Simulation summary

H at an interstitial site near the interface between the MoS2 monolayer and its amorphous Al2O3 overlayer, 0.4 Å inside 1L MoS2 from interface #2, 1 O neighbours at charge +1, 1 Al neighbours at charge -1 by HSE06+D3(BJ) (remark: one site in one model; this method missed its lab check) → isotropic Mo-95 hyperfine coupling of the atom with the most spin (charge state 0) 39.3 MHz